Simulation summary

| crystal | case | method | result |
|---|---|---|---|
| second transition state in the aqueous cleavage of the Ge-Si bond of Ge(SiH3)(OH)2-SiH3 (a cluster model of SiGe) by water (helped by F⁻) | 3 further explicit waters, etchant at 1 mol/L, associative path; at this point: Ge-Si breaks | ωB97M-V/SMD//B3LYP-D4 | Ge-Si Wiberg bond order (bond to the leaving group) 0.21; IAO atomic charge at the Ge centre 1.24 e; IAO atomic charge on the departing Si atom -0.26 e |
| intermediate state in Ge-Si bond cleavage by HF(aq) in SiGe modeled as the cluster GeH(SiH3)F-SiH3 | 3 further explicit waters, etchant at 1 mol/L, associative path; at this point: adduct | ωB97M-V/SMD//B3LYP-D4 | Ge-Si Wiberg bond order (bond to the leaving group) 0.97; IAO atomic charge at the Ge centre 0.56 e; IAO atomic charge on the departing Si atom 0.42 e |
| transition state in the aqueous cleavage of the Ge-Si bond of Ge(SiH3)(OH)2-SiH3 (a cluster model of SiGe) by acid hydrolysis with H3O⁺ | 3 further explicit waters, etchant at 1 mol/L, direct path with no adduct; at this point: Ge-O forms, Ge-Si breaks and 3 H transfers | ωB97M-V/SMD//B3LYP-D4 | Ge-Si Wiberg bond order (bond to the leaving group) 0.15; IAO atomic charge at the Ge centre 1.27 e; IAO atomic charge on the departing Si atom -0.23 e; forming-bond Ge–O Wiberg index 0.71 |
| fourth transition state in the aqueous oxidation of the Ge-Si bond of Ge(OH)3-SiH3 (a cluster model of SiGe) by peracetic acid | 3 further explicit waters, etchant at 1 mol/L, multistep oxidation; at this point: Ge-O forms, O-O breaks and H transfer | ωB97M-V/SMD//B3LYP-D4 | Ge-Si Wiberg bond order (bond to the leaving group) 0.13; IAO atomic charge at the Ge centre 0.97 e; IAO atomic charge on the departing Si atom 0.95 e; forming-bond Ge–O Wiberg index 0.23 |
| the first transition state in the aqueous cleavage of the Ge-Si bond of GeH(OH)2-SiH3 (a cluster model of SiGe) by HF | 3 further explicit waters, etchant at 1 mol/L, associative path; at this point: Ge-F forms and 2 H transfers | ωB97M-V/SMD//B3LYP-D4 | Ge-Si Wiberg bond order (bond to the leaving group) 0.94; IAO atomic charge at the Ge centre 1.02 e; IAO atomic charge on the departing Si atom 0.42 e; forming-bond Ge–F Wiberg index 0.16 |
| second transition state in the aqueous oxidation of the Ge-Si bond of GeH3-SiH3 (a cluster model of SiGe) by H2O2 | 3 further explicit waters, etchant at 1 mol/L, multistep oxidation; at this point: Ge-O forms, Ge-Si breaks, O-O breaks and H transfer | ωB97M-V/SMD//B3LYP-D4 | Ge-Si Wiberg bond order (bond to the leaving group) 0.73; IAO atomic charge at the Ge centre 0.15 e; IAO atomic charge on the departing Si atom 0.68 e; forming-bond Ge–O Wiberg index 0.16 |
| the transition state in the aqueous oxidation of the Ge-Si bond of GeH3-SiH3 (a cluster model of SiGe) by peracetic acid | 3 further explicit waters, etchant at 1 mol/L, one-step oxidation; at this point: Ge-O forms, Si-O forms, Ge-Si breaks, O-O breaks and H transfer | ωB97M-V/SMD//B3LYP-D4 | Ge-Si Wiberg bond order (bond to the leaving group) 0.76; IAO atomic charge at the Ge centre 0.17 e; IAO atomic charge on the departing Si atom 0.65 e; forming-bond Ge–O Wiberg index 0.15 |
| transition state in the aqueous cleavage of the Ge-Si bond of GeHF2-SiH3 (a cluster model of SiGe) by HF | 3 further explicit waters, etchant at 1 mol/L, direct path with no adduct; at this point: Ge-F forms, Ge-Si breaks and 3 H transfers | ωB97M-V/SMD//B3LYP-D4 | Ge-Si Wiberg bond order (bond to the leaving group) 0.42; IAO atomic charge at the Ge centre 1.37 e; IAO atomic charge on the departing Si atom 0.55 e; forming-bond Ge–F Wiberg index 0.46 |
| second transition state in the aqueous oxidation of the Ge-Si bond of Ge(SiH3)(OH)2-SiH3 (a cluster model of SiGe) by H2O2 | 2 further explicit waters, etchant at 1 mol/L, multistep oxidation; at this point: H transfer | ωB97M-V/SMD//B3LYP-D4 | Ge-Si Wiberg bond order (bond to the leaving group) 0.85; IAO atomic charge at the Ge centre 0.77 e; IAO atomic charge on the departing Si atom 0.60 e |
| first intermediate in the aqueous cleavage of the Ge-Si bond of Ge(SiH3)(OH)2-SiH3 (a cluster model of SiGe) by F⁻ | 3 further explicit waters, etchant at 1 mol/L, associative path; at this point: adduct | ωB97M-V/SMD//B3LYP-D4 | Ge-Si Wiberg bond order (bond to the leaving group) 0.94; IAO atomic charge at the Ge centre 0.87 e; IAO atomic charge on the departing Si atom 0.42 e; Wiberg index of the Ge–F bond just formed 0.20 |
| intermediate in the aqueous oxidation of the Ge-Si bond of Ge(OH)2F-SiH3 (a cluster model of SiGe) by peracetic acid | 3 further explicit waters, etchant at 1 mol/L, multistep oxidation; at this point: adduct | ωB97M-V/SMD//B3LYP-D4 | Ge-Si Wiberg bond order (bond to the leaving group) 0.90; IAO atomic charge at the Ge centre 1.33 e; IAO atomic charge on the departing Si atom 0.42 e |
| aqueous-phase Ge(SiH3)2(OH)-SiH3 | prior to attack on the bond marked by the dash | ωB97M-V/SMD//B3LYP-D4 | Ge-Si Wiberg bond order (bond to the leaving group) 0.96; IAO atomic charge at the Ge centre 0.33 e; IAO atomic charge on the departing Si atom 0.42 e; highest occupied orbital eigenvalue ε_H -9.252 eV; LUMO eigenvalue (state may have diffuse character) 0.746 eV |
| first intermediate for Ge-Si bond breaking with aqueous OH⁻ as the etching species (SiGe represented by the GeH(OH)2-SiH3 cluster) | 3 further explicit waters, etchant at 1 mol/L, associative path; at this point: adduct | ωB97M-V/SMD//B3LYP-D4 | Ge-Si Wiberg bond order (bond to the leaving group) 0.93; IAO atomic charge at the Ge centre 0.99 e; IAO atomic charge on the departing Si atom 0.38 e |
| second transition state in the aqueous oxidation of the Ge-Si bond of GeH2(SiH3)-SiH3 (a cluster model of SiGe) by H2O2 with NH3 | 3 further explicit waters, etchant at 1 mol/L, its parts already together, multistep oxidation; at this point: Ge-Si breaks | ωB97M-V/SMD//B3LYP-D4 | Ge-Si Wiberg bond order (bond to the leaving group) 0.31; IAO atomic charge at the Ge centre -0.33 e; IAO atomic charge on the departing Si atom 0.87 e |
| transition state 3 of the Ge(OH)2F-SiH3 + HF2⁻ reaction in water (Ge–Si scission pathway, cluster model of SiGe) | 3 further explicit waters, etchant at 1 mol/L, associative path; at this point: Ge-Si breaks | ωB97M-V/SMD//B3LYP-D4 | Ge-Si Wiberg bond order (bond to the leaving group) 0.10; IAO atomic charge at the Ge centre 1.84 e; IAO atomic charge on the departing Si atom -0.25 e |
| transition state in the aqueous cleavage of the Ge-Si bond of Ge(GeH3)(SiH3)(OH)-SiH3 (a cluster model of SiGe) by water | 3 further explicit waters, in pure water, direct path with no adduct; at this point: Ge-O forms, Ge-Si breaks and H transfer | ωB97M-V/SMD//B3LYP-D4 | Ge-Si Wiberg bond order (bond to the leaving group) 0.16; IAO atomic charge at the Ge centre 0.79 e; IAO atomic charge on the departing Si atom -0.24 e; forming-bond Ge–O Wiberg index 0.52 |